DFT results

We ran the study of a defect in HSE06 (with r2SCAN's lattice and size correction) on interstitial H in Cu2HgSnSe3S (space group Cm) and found that its E_f(H_i⁺, EF = E_VBM) from HSE06 referenced to H2(g) is 0.81 eV.
We ran the study of a defect in HSE06 (with r2SCAN+rVV10's lattice and size correction) on interstitial H in ScTeI (space group Pmmn) and found that its E_f(H_i⁺, EF = E_VBM) from HSE06 referenced to H2(g) is 1.26 eV.